Computed values

Crystal; Symmetry; Case; Functional; Remark; Result
M-O4TaY; -; +1% uniaxial strain along [100]; PBE0; -; lowest zone-center optical phonon frequency (negative if imaginary) 111.9 cm^-1
Ga2O5SrZn; C2; -; GGA-PBEsol; -; E_form -1.9 eV per atom
CoCuSn2; P-3m1; -; r²SCAN+rVV10; -; E_form 0.0 eV per atom
LaLuO3; Pnma; -1% biaxial strain in the (001) plane; PET-MAD-S 1.6 (machine-learned potential); -; "strain-induced change in total energy 2.135 meV/atom; average in-plane normal stress (+ tensile, − compressive) -2.402 GPa"
TaTiW2; Pmmm; -; MS-PBEl; -; E_form 0.0 eV per atom
cinnabar-type HgO; -; +4.5% biaxial strain in the (11-20) plane, other dimensions held; r²SCAN+D3(BJ); -; lowest zone-center optical phonon frequency (negative if imaginary) 30.38 cm^-1
Bi2BrCl2I3; P1; -; LDA; -; lowest zone-center optical phonon frequency (negative if imaginary) 30.52 cm^-1
Al2In4N5Sb; P3m1; -; r²SCAN+SOC; doubtful; density of states within about 0.4 eV of the Fermi energy 0.125 states/eV per atom
CsRbTe2; Pmc21; +2% biaxial strain in the (001) plane; HSE06; -; calculated lowest direct bandgap 1.939 eV
AsCMoTi; P6_3mc; -; GGA-PBEsol; -; "density of states within about 0.2 eV of the Fermi energy 0.498 states/eV per atom; Hill shear modulus 118.6 GPa; polycrystalline Young's modulus (Hill) 299.7 GPa; elastic stiffness constant C11 336.8 GPa; elastic stiffness constant C12 112.2 GPa; elastic stiffness constant C13 172.0 GPa"
BaIn2; Imma; +1.5% biaxial strain in the (001) plane; r²SCAN+SOC; -; "density of states within about 0.2 eV of the Fermi energy 0.191 states/eV per atom; strain-induced change in total energy 2.877 meV/atom; average in-plane normal stress (+ tensile, − compressive) 0.904 GPa"
CaNiO2; Cmcm; -; PBEsol+DMFT; -; "maximum PM-phase persistent d-shell moment 1.797 Bohr magnetons; largest unscreened (instantaneous) d-shell local moment 1.855 Bohr magnetons"
PtS6Zr2; P-3m1; +2% uniaxial strain along [1-100]; HSE06+D3; -; average lateral strain -0.427 %
Ga2GdIr2; I4/mmm; -; PET-OMat-S (machine-learned potential); without LO-TO splitting; highest optical phonon frequency at Γ 256 cm^-1
CaCu2P; I-4m2; -; r²SCAN; -; polycrystalline Poisson's ratio ν (Hill average) 0.365
CuSbSe; Pmn2_1; -; GGA-PBEsol; without LO-TO splitting; highest optical phonon frequency at Γ 197 cm^-1